BEEF-vdW on rev-vdW-DF2 geometries predicts that an ordered monolayer of the thiol C8H18S (R-SH → RS* + H*, R = octyl, H* on a surface anion) on bare rutile TiO2(110) (5.23 molecules per nm², 2 per cell) (remark: this kind of calculation missed its lab check; sensitive to the slab's thickness; such changes were mostly too negative; not every molecule is bonded to the surface; protons moved, so the layer isn't quite the equation's product) has a coating-induced vacuum level shift without band bending of -1.55 eV.
optB88-vdW on rev-vdW-DF2 geometries predicts that an ordered monolayer of the silanetriol C4H12O3Si (O-H* + R-Si(OH)3 → O-Si(OH)2R* + H2O, R = butyl) on hydroxylated α-Al2O3(0001), with 15.3 bridging OH per nm² (5.11 molecules per nm², 1 per cell) (remark: this kind of calculation missed its lab check; such changes were mostly too negative; the silanes aren't cross-linked) has a coating-induced vacuum level shift without band bending of 0.95 eV.
r²SCAN+rVV10 on rev-vdW-DF2 geometries gives an ordered monolayer of the phosphonic acid C8H19O3P (R-PO(OH)2 → RPO3* + H2, R = octyl) on bare TiN(100) (3.2 molecules per nm², 2 per cell) (remark: this kind of calculation missed its lab check; such changes were mostly too negative) a ΔΦ of 0.94 eV.
optB88-vdW on rev-vdW-DF2 geometries predicts that an ordered monolayer of the thiol C11H22S (R-SH → RS* + ½ H2, R = undec-10-enyl) on adsorbate-free Mo(110) surface (4.77 molecules per nm², 1 per cell) (remark: this kind of calculation missed its lab check; such changes were mostly too negative; noisy by about 0.05 eV) has a ΔΦ of -1.65 eV.
BEEF-vdW on rev-vdW-DF2 geometries gives an ordered monolayer of the carboxylic acid C12H24O3 (R-COOH → RCOO* + ½ H2, R = 11-hydroxyundecyl) on bare Ru(0001) (3.97 molecules per nm², 1 per cell) (remark: this kind of calculation missed its lab check; such changes were mostly too negative) a ΔΦ of -2.49 eV.
BEEF-vdW on rev-vdW-DF2 geometries predicts that an ordered monolayer of the thiol C18H38S (R-SH → RS* + H*, R = octadecyl, H* on a surface anion) on adsorbate-free GaN(10-10) (2.43 molecules per nm², 2 per cell) (remark: this kind of calculation missed its lab check; such changes were mostly too negative) has a coating-induced vacuum level shift without band bending of -0.70 eV.
rev-vdW-DF2 gives an ordered monolayer of the carboxylic acid C13H26O2 (R-COOH → RCOO* + ½ H2, R = dodecyl) on adsorbate-free Ta(110) surface (5.21 molecules per nm², 2 per cell) (remark: this kind of calculation missed its lab check; such changes were mostly too negative; a carboxylate has bent over, and binds through its carbon too) a ΔΦ of -1.78 eV.
optB88-vdW on rev-vdW-DF2 geometries predicts that an ordered monolayer of the carboxylic acid C7H6O2 (R-COOH → RCOO* + H*, R = phenyl, H* on a surface anion) on bare monoclinic HfO2(001) (2.53 molecules per nm², 2 per cell) (remark: this kind of calculation missed its lab check; such changes were mostly too negative; includes a rearrangement of the surface) has a coating-induced vacuum level shift without band bending of -2.04 eV.